crystal  system  theory  remark  Hf 4f7/2 core-level shift relative to Hf bonded to 3 N and 5 C in gas-phase HfCp(NMe2)3 [eV]
amorphous HfO2 with 6.7 F per nm²  Hf atom (bonded to 3 N and 5 C, and to F of the surface) of intact adsorbed HfCp(NMe2)3, coverage 0.84 per nm²  PBEsol ΔSCF on r2SCAN+rVV10 geometries  not checked against measurements; one small patch, and a learned potential made the glass; the surface is metastable, as it has a lower form; less sure for a transition metal in a compound  1.55